First-principles data

| Crystal | Space group | Case | Functional | Remark | Result |
|---|---|---|---|---|---|
| diamond cubic Si | Fd-3m | interstitial C, neutral, 1e20 defects/cm³, 300 K, relaxation-time approximation | PBEsol (partly with r2SCAN force constants) + T-matrix and Boltzmann transport | the same calculation in r2SCAN missed its lab check; rough, as its electronic state depends on the k-points; rough, as it relaxed to another structure than r2SCAN's; that move may be an artifact of one k-point; rough, as its distortion may be an artifact of one k-point | phonon frequency f_50 at 50% of the accumulated κph 1.4 THz; phonon mean free path (MFP) at which cumulative κ reaches 50% of the total 410 nm |
| AlHF* dissociation to AlH* + F* at the (111) surface of iridium | - | - | rev-vdW-DF2 | this method missed its lab check; a bond is so stretched that an adsorbate may be little more than its pieces; the top lies below the separated reactants or products | forward barrier Ea,fwd, referenced to the adsorbed reactant 2.37 eV |
| cyclo-CH(O)CH₂CHCHCHCH adsorbed on Rh(111) | - | - | rev-vdW-DF2 | - | nearest-neighbour O_ads–Rh_surf distance 2.07 Å; nearest-neighbour C_ads–Rh_surf distance 2.14 Å; intramolecular O–C bond length of the adsorbed species 1.44 Å; largest C-C bond length inside the adsorbate 1.54 Å |
| amorphous InGaZnO4 | - | In atom (bonded to 6 O; 3.27 Å from the defect) at an O vacancy holding two H (charge 0; as two H on metals; the missing O was bonded to 3 In and 1 Zn; nearest metals In at 1.8 Å, Zn at 2.0 Å, In at 2.2 Å, In at 2.6 Å and Ga at 3.5 Å) | LAK on r2SCAN geometries | such values missed their lab check, which had only other elements; a learned potential made the glass; includes a lasting rearrangement of the glass | ¹¹⁵In quadrupolar coupling constant C_Q -129 MHz |
| amorphous In-Ga-Zn oxide (In:Ga:Zn = 1:3:2) | - | O atom (bonded to 1 In, 1 Ga and 1 Zn; to 1 In, 2 Ga and 1 Zn without the defect; 3.15 Å from the defect) at an O vacancy holding one H (charge -1; as H on metal; the missing O was bonded to 1 In, 1 Ga and 1 Zn; nearest metals Zn at 1.5 Å, Ga at 1.6 Å, In at 2.4 Å, Ga at 3.1 Å and Zn at 3.3 Å) | HSE06 on r2SCAN geometries | such values missed their lab check; a learned potential made the glass; the structure isn't a minimum in HSE06; metals trap two of the electrons, and in HSE06 such forms are almost never as stable as charge +1 | nuclear quadrupole coupling constant C_Q of ¹⁷O -3.31 MHz |
| LuSi | No. 63 | 0.2 at.% excess Lu | RPBE + transition-state theory with r2SCAN vibrations | the same calculation in r2SCAN missed its lab check on diffusion in compounds; a lower path may exist | diffusion activation energy Q of Lu along [100] for net transport, not tracer diffusion, at 300 °C 3.12 eV; log₁₀(Da / cm² s⁻¹) for net Lu transport at 100 °C (non-tracer) -45.6; log₁₀(Da / cm² s⁻¹) for net Lu transport at 300 °C (non-tracer) -30.7; log₁₀(Da / cm² s⁻¹) for net Lu transport at 400 °C (non-tracer) -26.7 |
| 4H-SiC | P63mc | B on Si's site next to interstitial O, 4H polytype, charge 0, spin 1/2, on the hexagonal site of Si, about C1 symmetry, nucleus: Si with 4 C at 1.86 to 1.91 Å, 1.86 Å from the atom with the most spin | HSE06 | the isotropic part lacks core polarization | ²⁹Si A-tensor principal component of least magnitude 22.7 MHz; ²⁹Si principal hyperfine coupling constant (intermediate in magnitude) 22.8 MHz; largest-magnitude principal component of A(²⁹Si) 24.8 MHz |
| gaseous WHF4 | - | - | PBE0-D3(BJ) | - | dipole moment 0.23 D; orbital energy of the HOMO -7.00 eV; computed frontier orbital energy gap 3.36 eV; zero point energy 42.1 kJ/mol; standard-state entropy at 298 K 348 J/(mol K); harmonic frequency of the strongest IR band 654 1/cm |
| polar o-HfO₂ with 6.25% of the cations replaced by Y and 1.56% of the O sites left vacant as compensation | - | stress-free, one quasi-random Hf30Y2O63 cell | r2SCAN+rVV10 | - | average volume per cation 33.48 Å3; average anion off-centering along the polar direction, relative to the fluorite sites 0.272 Å |
| Nb | Im-3m | Mn on Nb's site at the 1/2⟨111⟩ edge dislocation, Burgers vector 1/2⟨111⟩, line along ⟨112⟩, glide plane (110), one defect per 8.0 Å of line | RPBE on PBEsol geometries | the same calculation in r2SCAN missed its lab check in other metals | Eb to the dislocation, positive if attractive 0.59 eV |
| amorphous In-Ga-Zn oxide (In:Ga:Zn = 3:1:1) | - | In atom (bonded to 6 O; 3.42 Å from the defect) at interstitial H (charge -1; as a hydroxyl; nearest metals In at 2.7 Å, In at 2.8 Å, In at 2.9 Å, Ga at 2.9 Å and Zn at 3.1 Å) | r²SCAN | such values missed their lab check, which had only other elements; a learned potential made the glass; it may ionize in a larger cell; metals trap two of the electrons, and in HSE06 such forms are almost never as stable as charge +1; includes a lasting rearrangement of the glass | ¹¹⁵In quadrupolar coupling constant C_Q -143 MHz; electric-field-gradient (EFG) asymmetry η 0.31 |
| ZnSe | No. 216 | non-dissociated 60° dislocation, Burgers vector 1/2⟨110⟩, line along ⟨110⟩, glide plane (111), lowest core structure found, dipole array with cores 19 Å apart | r²SCAN | not checked against measurements; the cell has little or no gap, so it may not be converged | shortest Zn-Se bond length at the Zn core 2.35 Å; maximum Zn–Se bond length at the Zn core 2.65 Å; d_min(Zn-Zn) at the Zn core 2.50 Å; maximum Zn–Zn bond length at the Zn core 2.55 Å |